Calculated properties

Calculations on BeHgS2 [P-4m2] with PBE (remark: doubtful: the cell and its end members may not have kept one structure) yield a formation energy referenced to the F-43m phases of HgS and BeS of 96.7 meV/atom.